Computed values

We ran rVV10 on Co4N (Pm-3m) (+0.8% biaxial strain in the (001) plane) and found that its V/N is 10.6 Å3/atom. We ran SevenNet-l3i5 (machine-learned potential) on AlGaLa6Zn4 (I4/mmm) and found that its V/N is 26.8 Å3/atom. We ran vdW-DF3-opt1 on Ta3Tl (P4/mmm) (pressure: 1.5 GPa) and found that its lowest optical phonon frequency at Γ (imaginary shown as negative) is 107.2 1/cm. When Ti2ZnSn (P4/mmm) is calculated with PET-MAD-S 1.6 (machine-learned potential), the lowest optical phonon frequency at Γ (imaginary shown as negative) is 140.5 1/cm. We ran GFN1-xTB (tight binding) on 3R-S2W (R3m) (remark: doubtful: it relaxed to a cell whose proportions differ from the given one's by over 8%) and found that its lowest optical phonon frequency at Γ (imaginary shown as negative) is 309.8 1/cm. We ran MACE-MPA-0 (machine-learned potential) on MgHg2Zn4O7 (R3m) (remark: without LO-TO splitting) and found that its highest Γ-point phonon frequency is 552 1/cm. We ran PBEsol on AlGaIn2Se4 (I-42m) and found that its lowest optical phonon frequency at Γ (imaginary shown as negative) is -37.76 1/cm. We ran r²SCAN on NScZr (P-6m2) (+0.75% (11-20) biaxial strain) and found that its lattice parameter along the a axis is 3.204 angstrom, its lattice parameter c is 10.93 angstrom, its calculated density is 5.160 g cm⁻³, its average nearest-neighbor distance is 2.367 angstrom, its minimum first-shell distance around N is 2.174 angstrom and its longest N–X distance (X = first-shell neighbor) is 2.340 angstrom. We ran PBEsol on MgPb4S3SeTe (Cm) and found that its longitudinal sound velocity vl (polycrystalline) is 3.466 km s⁻¹, its transverse acoustic velocity vT in polycrystalline form is 1.938 km s⁻¹ and its Debye temperature (elastic) is 216.3 K. When ordered Sc0.25Al0.75N (R3m) (+0.75% (0001) biaxial strain) is calculated with r²SCAN, the lowest optical phonon frequency at Γ (imaginary shown as negative) is 102.4 1/cm, the average high-frequency dielectric constant is 4.926, the directionally averaged long-wavelength refractive index is 2.220 and the optical birefringence (extraordinary minus ordinary) is -0.057. When MgZr3O (Pm-3m) is calculated with PBEsol+SOC, the calculated bandgap is 0.00 eV. When Sc3PdNi2 (P4/mmm) is calculated with r2SCAN+rVV10, the V/N is 16.2 Å3/atom.